When a neutral vacant Si site in low cristobalite (SiO2) (supercell of 24 atoms) is calculated with PBEsol, the computed widest gap near the Fermi level is 3.813 eV and the computed gap between filled and empty levels is 0.907 eV. Experiment gives undoped SiO2 (quartz, P3121) a band gap of 9.0 eV (approximate).